Simulation summary

compound; system; functional; remark; vertical photoionization energy (electron release from charge 0) [eV]
monoclinic HfO2; H–C complex (H_i–C_O), O site surrounded by 3 Hf atoms averaging 2.08 Å away, m_tot(q = +1) = 0 μB, m_tot(q = 0) = 1 μB; hybrid DFT (HSE06); "it has rearranged away from the named sites; a lower electronic state was found; one charge is never the lowest (negative U); such energies were too low in their lab check"; 4.91